When MgBa2Sb2 in P-3m1, no. 164 is calculated with DFT (PBEsol), the electronic density of states near the Fermi level (within about 0.2 eV) is 0.095 states/eV per atom.